First-principles data

r²SCAN+D3(BJ)-ATM predicts that magnesium zinc selenide (MgZn3Se4) (Pm) has an electron effective mass of 0.15 m_0.
PBEsol predicts that sodium strontium silver chloride (NaSr2AgCl6) (R3) has an electron effective mass of 0.43 m_0.
PBEsol gives strontium zinc phosphide (SrZn2P2) (P-3m1) an electron effective mass of 0.32 m_0.
r²SCAN+rVV10 predicts that B3PN2 (Cmcm) (remark: doubtful: the cells may differ in a second way, such as a distortion that only some of them made, so their differences needn't come from the stated change) has an electron effective mass of 0.60 m_0.
PBEsol gives Cs4OBrI (I4mm) an electron effective mass of 0.37 m_0.
r²SCAN gives RbKNa2Se2 (P4mm) an electron effective mass of 0.27 m_0.
r²SCAN predicts that Sr2Al2Si2PN5 (P1) has an electron effective mass of 0.91 m_0.
MS2 predicts that TaPtTl intermetallic (F-43m) has an electron effective mass of 0.68 m_0.
PBEsol predicts that beryllium cadmium oxide (BeCd3O4) (I-42m) has an electron effective mass of 0.11 m_0.
TASK gives cesium potassium selenide (CsK3Se2) (P-4m2) an electron effective mass of 0.41 m_0.
PBEsol gives OsPSb (Pmn21) an electron effective mass of 0.61 m_0.
r²SCAN-L predicts that BiSbO4 (Cm) has an electron effective mass of 1.18 m_0.